## CaAgBi (P63mc), Cr on Ca's site
r²SCAN+rVV10 with HSE06 band edges results
remark: further charges may be stable
number of unpaired electrons (q = -1): 5

## rhombohedral ScSiSe<sub>3</sub> (R-3, #148), As at the Se position
r²SCAN+rVV10 with HSE06 band edges results
number of unpaired electrons (q = +1): 0.00
number of unpaired electrons (q = 0): 1
number of unpaired electrons (q = -1): 0.00

## β-BeO, Cl at the O position
r²SCAN with HSE06 band edges results
number of unpaired electrons (q = +1): 0.00
number of unpaired electrons (q = 0): 1
number of unpaired electrons (q = -1): 0.00

## monoclinic Ti<sub>3</sub>Ca<sub>2</sub>O<sub>8</sub> (C2/m, #12), O vacancy, on the 4i (0.4, 0, 0.55) site
r²SCAN with HSE06 band edges results
remark: further charges may be stable
number of unpaired electrons (q = +2): 0.00
number of unpaired electrons (q = +1): 1

## brannerite-type V<sub>2</sub>ZnO<sub>6</sub>, interstitial Zn
r²SCAN with HSE06 band edges results
remark: further charges may be stable
number of unpaired electrons (q = +2): 0.00
number of unpaired electrons (q = +1): 1

## C-type Y<sub>2</sub>O<sub>3</sub>, C interstitial defect
r²SCAN with HSE06 band edges results
number of unpaired electrons (q = +4): 0.00
number of unpaired electrons (q = +3): 1
number of unpaired electrons (q = +2): 0.00
number of unpaired electrons (q = +1): 1
number of unpaired electrons (q = 0): 2
number of unpaired electrons (q = -1): 1

## pyrochlore La2Hf2O7 (Fd-3m), Hf on La's site
r²SCAN with HSE06 band edges results
remark: further charges may be stable
number of unpaired electrons (q = +1): 0.00
number of unpaired electrons (q = 0): 1
number of unpaired electrons (q = -2): 1
number of unpaired electrons (q = -3): 0.00

## orthorhombic MgCaSrSbAs (Cmc2<sub>1</sub>, #36), C at the Sb position
r²SCAN+rVV10 with HSE06 band edges results
remark: further charges may be stable
number of unpaired electrons (q = +2): 1
number of unpaired electrons (q = 0): 1
number of unpaired electrons (q = -1): 0.00

## tetradymite-type Bi2Te2Se (R-3m), Sn on Bi's site
r²SCAN+rVV10 with HSE06 band edges results
number of unpaired electrons (q = 0): 1
number of unpaired electrons (q = -1): 0.00

## orthorhombic CuNa<sub>2</sub>H<sub>3</sub> (Cmce, #64), Zn at the Cu position
r²SCAN with HSE06 band edges results
number of unpaired electrons (q = +1): 0.00
number of unpaired electrons (q = 0): 1
number of unpaired electrons (q = -1): 0.00

## monoclinic Ti<sub>2</sub>RbBr<sub>9</sub> (P2/c, #13), vanadium at the Ti position
r²SCAN+rVV10 with HSE06 band edges results
number of unpaired electrons (q = +1): 0.00
number of unpaired electrons (q = 0): 1
number of unpaired electrons (q = -1): 2

## tetragonal Mg<sub>3</sub>BN<sub>3</sub> (P4/mmm, #123), B vacancy
r²SCAN with HSE06 band edges results
remark: further charges may be stable
number of unpaired electrons (q = +1): 0.00
number of unpaired electrons (q = -1): 0.00
number of unpaired electrons (q = -2): 1

## orthorhombic ordered Sc<sub>0.5</sub>Al<sub>0.5</sub>N (Pmc2<sub>1</sub>, #26), Zr at the Sc position
r²SCAN with HSE06 band edges results
number of unpaired electrons (q = +1): 0.00
number of unpaired electrons (q = 0): 1
number of unpaired electrons (q = -1): 2

## Cu6SnWSe8 (F-43m), Sn vacancy
r²SCAN with HSE06 band edges results
number of unpaired electrons (q = +2): 0.00
number of unpaired electrons (q = +1): 1
number of unpaired electrons (q = 0): 0.00
number of unpaired electrons (q = -2): 2

## trigonal Al<sub>3</sub>Sr<sub>3</sub>Ge<sub>2</sub>SbO<sub>14</sub> (P321, #150), Ga at the Ge position
r²SCAN with HSE06 band edges results
number of unpaired electrons (q = +1): 0.00
number of unpaired electrons (q = 0): 1
number of unpaired electrons (q = -1): 0.00

## Cs2LiAl3F12 (R-3m), Li vacancy
r²SCAN with HSE06 band edges results
remark: further charges may be stable
number of unpaired electrons (q = 0): 1
number of unpaired electrons (q = -1): 0.00

## K3AlAs2 (P-1), Ge on As's site, site 2i at 0.3 0.66 0.81
r²SCAN+rVV10 with HSE06 band edges results
remark: further charges may be stable
number of unpaired electrons (q = 0): 1
number of unpaired electrons (q = -1): 0.00

## orthorhombic Hf<sub>2</sub>Al<sub>2</sub>Ca<sub>2</sub>O<sub>9</sub> (Pbcn, #60), Hf antisite on the Ca site
r²SCAN with HSE06 band edges results
number of unpaired electrons (q = +2): 0.00
number of unpaired electrons (q = +1): 1
number of unpaired electrons (q = 0): 0.00
number of unpaired electrons (q = -1): 1
number of unpaired electrons (q = -2): 0.00

## tetragonal Sr<sub>2</sub>TeF<sub>2</sub> (I4/mmm, #139), Eu at the Sr position
r²SCAN with HSE06 band edges results
number of unpaired electrons (q = +1): 6
number of unpaired electrons (q = 0): 7

## PbFCl-type NdOCl, F at the O position
r²SCAN with HSE06 band edges results
number of unpaired electrons (q = +1): 0.00
number of unpaired electrons (q = 0): 1
number of unpaired electrons (q = -1): 0.00

## tetragonal Ga<sub>2</sub>AgAsSe<sub>2</sub> (I-4m2, #119), Ni at the Ga position
r²SCAN+rVV10 with HSE06 band edges results
number of unpaired electrons (q = 0): 1
number of unpaired electrons (q = -1): 2

## tetragonal WSrO<sub>4</sub> (P4/nbm, #125), interstitial O
r²SCAN with HSE06 band edges results
remark: further charges may be stable
number of unpaired electrons (q = +2): 0.00
number of unpaired electrons (q = +1): 1
number of unpaired electrons (q = 0): 0.00
number of unpaired electrons (q = -2): 0.00

## BiCdS2Br (C2/m), F on S's site, site 4i at 0.36 0 0.95
r²SCAN with HSE06 band edges results
number of unpaired electrons (q = +1): 0.00
number of unpaired electrons (q = 0): 1
number of unpaired electrons (q = -1): 0.00

## K2LiGaF6 (Fm-3m), Si on Ga's site
r²SCAN with HSE06 band edges results
remark: further charges may be stable
number of unpaired electrons (q = +1): 0.00
number of unpaired electrons (q = 0): 1

## hexagonal WS<sub>2</sub> (P-6m2, #187), F at the S position, 2h (1/3, 2/3, z) site with z = 0.08
r²SCAN+rVV10 with HSE06 band edges results
number of unpaired electrons (q = +1): 0.00
number of unpaired electrons (q = 0): 1
number of unpaired electrons (q = -1): 0.00

## cubic ordered Cd<sub>0.25</sub>Zn<sub>0.75</sub>Se (P-43m, #215), interstitial Se
r²SCAN with HSE06 band edges results
number of unpaired electrons (q = +1): 1
number of unpaired electrons (q = 0): 0.00

## orthorhombic VBiO<sub>4</sub> (Pbcn, #60), Bi vacancy
r²SCAN with HSE06 band edges results
remark: further charges may be stable
number of unpaired electrons (q = +3): 0.00
number of unpaired electrons (q = +2): 1
number of unpaired electrons (q = +1): 2
number of unpaired electrons (q = -3): 0.00

## tetragonal Al<sub>3</sub>AgAs<sub>2</sub>Te<sub>2</sub> (P-4m2, #115), Ni at the Al position, Wyck. 1d, x/a = 0, y/b = 0, z/c = 0.5
r²SCAN+rVV10 with HSE06 band edges results
remark: further charges may be stable
number of unpaired electrons (q = -1): 2
number of unpaired electrons (q = -2): 1

## orthorhombic ZnSiN<sub>2</sub>, Al at the Si position
r²SCAN with HSE06 band edges results
remark: further charges may be stable
number of unpaired electrons (q = 0): 1
number of unpaired electrons (q = -1): 0.00

## monoclinic BaTeO<sub>3</sub> (P2<sub>1</sub>/m, #11), interstitial O
r²SCAN with HSE06 band edges results
remark: further charges may be stable
number of unpaired electrons (q = 0): 0.00
number of unpaired electrons (q = -1): 1
number of unpaired electrons (q = -2): 0.00

## Zr<sub>2</sub>La<sub>2</sub>O<sub>7</sub> pyrochlore, Al at the Zr position
r²SCAN with HSE06 band edges results
number of unpaired electrons (q = +3): 0.00
number of unpaired electrons (q = +2): 1
number of unpaired electrons (q = +1): 0.00
number of unpaired electrons (q = -1): 0.00

## Zr2Pt2GaBi (I-42d), Bi vacancy
r²SCAN with HSE06 band edges results
remark: further charges may be stable
number of unpaired electrons (q = +1): 0.00
number of unpaired electrons (q = 0): 1
number of unpaired electrons (q = -3): 2